Calculated properties

formula	space group	system	method	remark	result
hydroxylated m-HfO₂ (1̄11) with 2.3/nm² terminal OH and 2.3/nm² bridging OH, subsequently modified by adding HF (0.8/nm²)	-	recoil ejection of F from the surface, F knocked outward at 0° to the surface normal, starting 0.16 Å below the highest atom, 1 F-Hf bond to the substrate, 1.31 nm² supercell at 0 K	r2SCAN+rVV10 on r2SCAN geometries	not checked against measurements	frozen-atom removal energy (to take neutral F far away with every atom frozen) 7.25 eV
reactant-side complex (gas-phase ligand exchange, ScBr₃ + In(CH₃)₃ → Sc(CH₃)Br₂ + In(CH₃)₂Br)	-	total electron spin 0	ωB97X-D3(BJ)	-	Sc-Br distance (bond that the reaction breaks) 2.44 Å; Sc-Br Mayer bond order (bond that the reaction breaks) 1.06; In-C distance (bond that the reaction breaks) 2.21 Å; In-C Mayer bond order (bond that the reaction breaks) 0.79; Sc-C distance (bond that the reaction forms) 2.40 Å; Sc-C Mayer bond order (bond that the reaction forms) 0.50
hexagonal La2O3	P-3m1	Al on La's site next to Hf on La's site, charge +1, C1 but nearly Cs symmetry, local vibrational mode: the 2nd highest of 5, mainly a stretch of O-Al	PBEsol at r2SCAN's lattice	its lab check passed, but had no case like this	harmonic wavenumber 663 cm-1
rutile SnO2	P42/mnm	In on Sn's site, charge 0, spin 1/2, about Cs symmetry, nucleus: Sn with 6 O at 2.04 to 2.07 Å, 4.74 Å from the atom with the most spin	DFT-HSE06	the isotropic part lacks core polarization	principal ¹¹⁹Sn hyperfine value (smallest in size) 11.3 MHz; principal ¹¹⁹Sn hyperfine value (middle in size) 11.4 MHz; principal ¹¹⁹Sn hyperfine value (largest in size) 12.4 MHz
aluminum nitride (AlN)	-	sulfur–vacancy complex (SN–VAl), charge 0, spin 1, about Cs symmetry, nucleus: Al with 4 N at 1.88 to 1.89 Å, 1.89 Å from the atom with the most spin, mean of 2 alike	PBEsol on HSE06 geometries	-	quadrupole coupling eQVzz/h of ²⁷Al 3.84 MHz; net spin on the atom (in its Voronoi cell) 0.005 electrons
aqueous Sn(OH)₃-OSn(OH)₃ + HF₂⁻ reaction (Sn–O cleavage, SnO₂ cluster model)	-	extra explicit waters: 3, etchant: 1 M, path: new group binds to the metal first	ωB97M-V/SMD//B3LYP-D4	this method missed its lab check; includes the metal's uptake of water; the metal may hold too few waters; forms with a further bridge, which can be much lower, were left out	electronic energy of the reactant complex relative to the separated reactants -162.9 kJ/mol; electronic energy of the first transition state relative to the separated reactants (Sn-F forms and H transfer) -165.1 kJ/mol; electronic energy of the first intermediate relative to the separated reactants (with the bond whole and a new group other than water on the metal) -200.5 kJ/mol; electronic energy of the second transition state relative to the separated reactants (Sn-F forms) -175.8 kJ/mol
a-InGaZnO₄ (6.9 OH/nm²)	-	reaction O-H* + Sn(OMe)4 → O-Sn(OMe)3* + MeOH (first ligand exchange), computational cell spanning 1.16 nm^2	RPBE//r2SCAN+rVV10	not checked against measurements; one patch of a glass that a learned potential made	adsorption energy before reaction (negative if bound) -0.43 eV; reaction energy (from the separated reactants to the separated products) -0.11 eV; reaction energy (from the separated reactants to the separated products, at the best site found) -0.42 eV; reaction energy (from the separated reactants to the adsorbed products, before desorption) -0.10 eV; desorption energy of the gaseous product -0.01 eV
gas-phase abstraction Co(EtCp)2 + OH → Co(cyclo[C(CHCH3)CHCHCHCH])(EtCp) + H2O	-	-	PW6B95-D3(BJ)//ωB97X-D3(BJ)	the same calculation in ωB97M-V missed its lab check on activation energies	activation enthalpy at 298 K (from separated reactants, triplet path) -33.1 kJ/mol